Calculated properties

Compound & System & Functional & Remark & a$_{iso}$(¹¹⁵In) [MHz] & Principal value of A(¹¹⁵In) with the smallest magnitude [MHz] & Principal ¹¹⁵In hyperfine coupling constant of intermediate magnitude [MHz] & ¹¹⁵In hyperfine interaction along the principal axis of strongest coupling [MHz] \\
\hline
a-InGaZnO$_4$ cooled at a rate of 3 × 10¹² K/s & In atom (neighbours O at 2.04, 2.11, 2.20 and 2.27 Å; nearest metal In at 3.09 Å; 2.08 Å from the defect) with the most spin in its sphere at an O vacancy (charge +1; the missing O was bonded to 3 In; nearest metals In at 2.1 Å, In at 2.2 Å, In at 2.3 Å, Zn at 2.9 Å and Ga at 3.4 Å) & r²SCAN & not checked against measurements; a learned potential made the glass; this method's Ga and In couplings were 30 to 70% too small in two measured radicals; the isotropic part lacks core polarization; this form is never the stable one in HSE06 & 2605 & 2551 & 2556 & 2708 \\